First-principles data

At the MS2 level, Cs2KVBr6 [Fm-3m] shows a spin polarisation near the Fermi level of 100 % and a maximum local spin moment of 1.930 μB.
According to SOGGA, CoIn4Cu5 [P3m1] (lattice fixed to that of CoAg4Cu5) (remark: doubtful) has a spin polarisation near the Fermi level of -32.01 %.
According to DFT (r2SCAN), V2OF5 [C2] (-3.6% (001) biaxial strain) has a spin polarisation near the Fermi level of 100 %, a maximum local spin moment of 1.533 μB and an average of the two in-plane principal stresses (tension taken as positive) of -1.590 GPa.
At the DFT (r2SCAN) level, RhAgP2O8 [C2/m] (+3% (001) biaxial strain) shows a spin polarisation near the Fermi level of -21.58 %, a maximum local spin moment of 0.442 μB and an average of the two in-plane principal stresses (tension taken as positive) of 5.163 GPa.
At the r2SCAN+D3(BJ)-ATM level, Nb2MoVS8 [Pmm2] (remark: doubtful) shows a spin polarisation near the Fermi level of -23.15 %.
According to DFT (PBEsol), LuMnOTe2 [C2/m] (remark: doubtful) has a spin polarisation near the Fermi level of 8.53 %.
At the DFT (r2SCAN) level, VPt3Se6Te2 [P3m1] (uniaxially strained by +2% along [11-20]) shows a spin polarisation near the Fermi level of 44.39 % and a maximum local spin moment of 1.830 μB.
According to DFT (PBEsol), Nb2Co7 [C2/m] (P = 15 GPa) (remark: doubtful) has a spin polarisation near the Fermi level of -29.78 %.
At the DFT (r2SCAN) level, FePt6Ni [P4/mmm] (+2% biaxial strain in the (001) plane, other dimensions held) (remark: doubtful) shows a spin polarisation near the Fermi level of 23.12 %.
At the DFT (r2SCAN) level, ZrCuAl [Imma] (on the lattice of TiCuAl) shows a spin polarisation near the Fermi level of -9.70 %.
According to hybrid DFT (HSE06), EuNiGa6 [P4/mmm] (remark: doubtful) has a spin polarisation near the Fermi level of -0.32 %.
According to DFT (r2SCAN), DyFe3B2 [P6/mmm] has a spin polarisation near the Fermi level of -70.62 % and a maximum local spin moment of 4.575 μB.
According to optB86b-vdW, RbReF6 [R-3m] has a spin polarisation near the Fermi level of 100 % and a maximum local spin moment of 1.597 μB.
According to DFT (LDA), TiMnAs [P-62m] (spins up-up-down) has a spin polarisation near the Fermi level of 6.16 %, a maximum local spin moment of 1.053 μB and an energy relative to the ferromagnetically initialized state of -18.32 meV per Mn atom.
According to WC, TaRhCoZn [F-43m] (+2.4% (110) biaxial strain) (remark: doubtful: the smearing may have much effect on the result) has a spin polarisation near the Fermi level of 4.17 % and a maximum local spin moment of 0.110 μB.
According to DFT (r2SCAN), WCu7 [Fm-3m] (lattice fixed to that of WRh7) has a spin polarisation near the Fermi level of 14.01 %, a Poisson's ratio (Hill) of 0.352, a speed of sound (longitudinal, polycrystalline) of 4.390 km/s, a transverse wave speed c_T in a polycrystalline solid of 2.100 km/s and a Debye temperature from elastic constants of 292.0 K.
According to DFT (PBEsol), L12 CoNi3 has a spin polarisation near the Fermi level of -80.90 % and a maximum local spin moment of 1.662 μB. When CoNi3 (Fm-3m) is measured, the ordered moment is 1.9 μB (for Co, neutron diffraction).
At the DFT (LDA) level, Ti5Co3 [P4/mmm] (at 3 GPa) (remark: doubtful: the result may owe much to the strain of another method's geometry) shows a spin polarisation near the Fermi level of -0.06 % and a maximum local spin moment of 0.240 μB.
According to DFT (LDA), Cr2MoZn12 [I4/m] (lattice fixed to that of Cr2MoAu12) has a spin polarisation near the Fermi level of -12.17 % and a maximum local spin moment of 3.670 μB.
According to rVV10, Nb2MoReTe8 [P3m1] (remark: doubtful: the cells may be in different spin or electronic states, so their differences needn't come from the stated change) has a spin polarisation near the Fermi level of 2.27 %.
According to MGGAC, Pt4NiHg [P4/mmm] (remark: doubtful) has a spin polarisation near the Fermi level of -29.20 %.
At the DFT (PBEsol) level, EuZnIn [Imm2] ((001) plane strained biaxially by +1.6%, remaining dimensions unchanged) shows a spin polarisation near the Fermi level of 72.47 %, a maximum local spin moment of 6.829 μB, an elastic strain energy of 4.277 meV atom⁻¹ and an average of the two in-plane principal stresses (tension taken as positive) of 1.740 GPa.
According to v2-sregTM, V2Sn2S7Se [P3m1] (P = 1 GPa) has a spin polarisation near the Fermi level of 84.57 % and a maximum local spin moment of 1.231 μB.
At the vdW-DF2 level, FrCrF6 [R-3m] (ferromagnetic order) shows a spin polarisation near the Fermi level of 99.46 % and a maximum local spin moment of 0.976 μB.
At the DFT (r2SCAN) level, TiNbMo2O6 [R3] (lattice fixed to that of TiVMo2O6) (remark: doubtful) shows a spin polarisation near the Fermi level of -77.76 %.
At the DFT (r2SCAN) level, P3-type NaVS2 (uniaxially strained by -2% along [11-20]) (remark: not the ground state) shows a spin polarisation near the Fermi level of 100 %.
At the DFT (r2SCAN) level, Hf5Fe4Al [P4/mmm] (remark: doubtful) shows a spin polarisation near the Fermi level of 23.72 %.
At the r2SCAN+rVV10 level, Mn2CoS2O4 [Cm] (uniaxially strained by +0.8% along [010]) (remark: doubtful) shows a spin polarisation near the Fermi level of -35.16 %.
According to WC, MnCo2Al [Fm-3m] has a spin polarisation near the Fermi level of 61.08 % and a maximum local spin moment of 2.563 μB.
According to DFT (PBEsol), Fe6PtPdAg2 [P4mm] (lattice fixed to that of Fe6PtPdNi2) (remark: doubtful) has a spin polarisation near the Fermi level of -29.63 %.
According to rSCAN, AcFeO6Cl [P312] has a spin polarisation near the Fermi level of -98.29 % and a maximum local spin moment of 1.736 μB.
According to vdW-DF-cx, Ta2Co3NiSi4 [P-4m2] has a spin polarisation near the Fermi level of 3.56 % and a maximum local spin moment of 0.312 μB.